Crystal  Case  Method  Remark  Segregation energy from its most stable site in bulk Mo (negative if bound) [eV]
N diffusion along the Σ11 (332)[1-10] symmetric tilt grain boundary in bcc Mo  -  DFT-PBEsol  the same calculation in r2SCAN missed its lab check  -2.27
Ta diffusion along the coincidence interface of Mo(001) with TiN(001)  8:9 surface unit cells, twist angle 45°, in-plane strain in TiN of -0.7% and -0.7%  DFT (r2SCAN)  this method missed its lab check; an idealized interface  -0.36